Computed values

We ran mBEEF on rhombohedral AsCa2Rh3 (space group R-3m, #166) (-1% biaxial strain in the (0001) plane) and found that its cell volume per atom is 17.3 Å³/atom.